First-principles data

O2Se (Pmc2_1, no. 26), +1% biaxial strain in the (010) plane / HSE06+D3 / calculated smallest direct gap: 5.431 eV / median energy of the optical transitions: 9.131 eV / energy relative to the unstrained cell: 0.445 meV/atom / mean in-plane stress, positive in tension: 0.746 GPa
InSc4N5 (I4/m), +0.75% biaxial strain in the (001) plane / PBE0 / calculated smallest direct gap: 3.260 eV
Ta6PdPt (Pm-3), +1.6% uniaxial strain along [111], other dimensions held / PBEsol / density of states within about 0.2 eV of the Fermi level: 1.056 states/eV per atom / energy relative to the unstrained cell: 4.268 meV/atom / uniaxial stress, positive in tension: 5.091 GPa
AgCu4NiSn2 (Pmm2, no. 25), -2% uniaxial strain along [010] / MACE-MPA-0 (machine-learned potential) / energy relative to the unstrained cell: 1.468 meV/atom / uniaxial stress, positive in tension: -1.644 GPa
NbSbVZr (I4/mmm, no. 139) / r2SCAN+D3(BJ)-ATM / density of states within about 0.2 eV of the Fermi level: 0.752 states/eV per atom
LaNi2Ru3 (P6/mmm, no. 191) / r2SCAN / formation energy: -0.05 eV/atom
Bi2GeSb2Te7 (P-3m1, no. 164), -2.25% uniaxial strain along [11-20], other dimensions held / rev-vdW-DF2 / mean distance to the nearest neighbour: 3.036 Å / shortest distance from Bi to its first shell of neighbours: 3.057 Å / longest distance from Bi to its first shell of neighbours: 3.249 Å
MgNiPt3S5O3 (Cm) / PET-OMat-S (machine-learned potential) (remark: without LO-TO splitting) / highest zone-center phonon: 530 cm-1
PSe2Sn (P2_1/m, no. 11) / HSE06 / calculated band gap: 0.00 eV
ordered CsEuAs0.5Sb0.5 (P4mm, no. 99) / r2SCAN / bulk modulus: 17 GPa
CaLa2O4 (Fd-3m, no. 227) / HSE06 / Poisson's ratio (Hill average): 0.319 / longitudinal speed of sound in a polycrystal: 5.537 km/s / transverse speed of sound in a polycrystal: 2.857 km/s / elastic Debye temperature: 359.7 K
S2Si (I-42d, no. 122), at 6 GPa / r2SCAN / electron effective mass: 0.40 m_e
Bi2CdGa (Fm-3m, no. 225) / PBEsol / formation energy: 0.11 eV/atom
As3Ga6InP4 (R3m, no. 160) / PET-OMat-S (machine-learned potential) / bulk modulus: 64 GPa
ordered Hf0.5Zr0.5S0.25Se1.75 (P3m1, no. 156), -1.5% biaxial strain in the (0001) plane / HSE06 / calculated smallest direct gap: 1.786 eV
CrCdO2 (R-3m) / PBEsol / volume: 12.6 Å³/atom